Computed values

We ran PBE on a (11-20) slab of CuPt-ordered InGaAs2 (8.3-Å-thick slab) and found that its E_vac − E_VBM is 4.89 eV.
We ran PBE+D3 on a freestanding sheet of CaCdI4 (calcium cadmium iodide) (P2/m, no. 10) (2 ML) and found that its E_vac − E_VBM is 6.35 eV.